Computed values

- SiO2(101) (α-cristobalite, 4.9 F nm⁻²), N atom (bonded to 2 C and Si, and to Si of the surface) of intact adsorbed SiMe2(NMe2)2, coverage 0.61 × 10¹⁴ cm⁻²: r²SCAN on r²SCAN+rVV10 geometries N Bader charge (ground state) -1.52 e, N Bader charge (core-hole state, incl. hole charge) -1.33 e, Bader electrons gained by the adsorbate upon core-hole creation (overestimates the charge transfer) 0.13
- AlN, Si_{Al}-B_{Al} complex, charge -1, atom: N with 1 Si at 1.68 Å and 2 Al at 1.84 to 1.85 Å, 1.7 Å from the defect: DFT (r2SCAN) net Bader charge on N in the ground state -2.31 e, Δq_Bader(N) relative to the pristine bulk 0.09 e
- fluorinated monoclinic HfO2(-111), with 18.3 F per nm², N atom (bonded to 2 C and Sn; one of 2 alike) of intact adsorbed Sn(NMe2)4, coverage 0.76 per nm²: r²SCAN on r²SCAN+rVV10 geometries (remark: the surface is metastable, as it has a lower form; a bond of the surface opens) N Bader charge (ground state) -1.28 e, N Bader charge (core-hole state, incl. hole charge) -1.19 e, Bader electrons gained by the adsorbate upon core-hole creation (overestimates the charge transfer) 0.09, CLS_max − CLS_min for N 1s over like atoms (initial state) 0.19 eV